DFT results

| formula | symmetry | system | method | remark | electron affinity [eV] |
|---|---|---|---|---|---|
| rhombohedral BiI3 | - | ultrathin sheet, thickness of 2 layers | PBE0@PBE | - | 3.42 |
| arsenolamprite (As) | - | ultrathin sheet, thickness of 2 layers | rev-vdW-DF2 | - | 4.32 |
| PtSSe2SnTe | - | ultrathin sheet | HSE06@PBE | doubtful | 4.24 |
| MgAl2H8 | P-3m1 | sheet, 2 layers | PBE+D3(BJ) | - | 3.20 |